First-principles data

## F-substituted monolayer MoS2 (1.4 F per nm² on S sites), recoil ejection of Mo from the surface, outward kick perpendicular to the surface on the Mo atom (5 Mo-S plus 1 Mo-F surface bonds, 1.58 Å below the top atom), 1.40 nm² supercell at 0 K, one trajectory after 17.59 eV recoil
r2SCAN molecular dynamics results
magnetic moment from the spin density inside the Mo's atomic spheres at a simulation time of 9.12 fs: 0.00 μ_B
magnetic moment from the spin density inside the Mo's atomic spheres at a simulation time of 20.53 fs: 1.62 μ_B
magnetic moment from the spin density inside the Mo's atomic spheres at a simulation time of 34.86 fs: 2.78 μ_B
magnetic moment from the spin density inside the Mo's atomic spheres at a simulation time of 47.66 fs: 3.34 μ_B
magnetic moment from the spin density inside the Mo's atomic spheres at a simulation time of 63.47 fs: 3.57 μ_B
magnetic moment from the spin density inside the Mo's atomic spheres at a simulation time of 77.3 fs: 3.55 μ_B